First-principles data

## tetragonal Au4SbSn3 in No. 139
DFT (PBEsol) results
calculated bandgap: 0.00 eV

## tetragonal Hg2LiS4Tl in No. 121
DFT (PBEsol) results
E_form: -0.41 eV/atom